crystal & system & method & remark & binding energy E$_b$ of the aluminum 2p3/2 level with respect to the vacuum level of the surface without adsorbates (calibrated to one measured line) [eV] \\
\hline
bare α-Al2O3(0001) & surface Al atom (bonded to 3 O, and to S of the adsorbate; 0.3 Å above the adsorbate-free surface's top heavy atom) beside intact adsorbed EtSH, coverage 0.73 per nm² & PBEsol ΔSCF on r2SCAN+rVV10 geometries & its lab check passed, but had no case like this; its calibration, in a metal, may not carry over & 78.31 \\